Simulation summary

Compound, Space group, Method, Volume [Å³/atom]
Ta4Nb2AsPC4, Cm, WC, 14